First-principles data

| Compound | Symmetry | Case | Theory | Remark | Isotropic ⁸⁷Sr hyperfine coupling constant [MHz] | ⁸⁷Sr anisotropic hyperfine coupling b (A∥ = a + 2b) [MHz] |
|---|---|---|---|---|---|---|
| antiferrodistortive strontium titanium trioxide | - | Rh-on-Ti substitution, charge +1, spin 1, about C1 symmetry, nucleus: Sr with 12 O at 2.66 to 2.86 Å, 3.38 Å from the atom with the most spin | r2SCAN on HSE06 geometries | some of the distortion may be the host's own; the isotropic part lacks core polarization | -1.33 | -0.26 |
| monoclinic HfO2 | P21/c | Sr on Hf's site next to W on Hf's site, charge -2, spin 1, about C1 symmetry, nucleus: Sr with 7 O at 2.27 to 2.47 Å, part of the defect, 3.34 Å from the atom with the most spin | HSE06 | the isotropic part lacks core polarization | -0.87 | -0.14 |
| monoclinic ZrO2 | P21/c | Cl on O's site next to Sr on Zr's site, charge -2, spin 1/2, on the O site with 3 Zr at a mean 2.09 Å, about C1 symmetry, nucleus: Sr with 6 O at 2.28 to 2.52 Å and 1 Cl at 2.74 Å, part of the defect, 3.64 Å from the atom with the most spin | PBEsol on HSE06 geometries | the isotropic part lacks core polarization | 0.29 | -0.12 |